Calculated properties

cubic Be₂CoNi in #225 was studied in r2SCAN, where its formation energy equals -0.35 eV/atom. tetragonal PdTh₂ in #140 was studied in PBE, where its density equals 11.81 g/cm³, its energy above competing phases equals -5 meV/atom, its cohesive energy equals 5.94 eV/atom and its states at Fermi level equals 1.13 per eV per atom. Cr2B in I4/mcm was studied in PBE, where its magnetic moment equals 0.00 μB/atom. Within r²SCAN+rVV10, rhombohedral ClIN₂Sr₄ in #166 is found to have a formation energy of -1.55 eV/atom.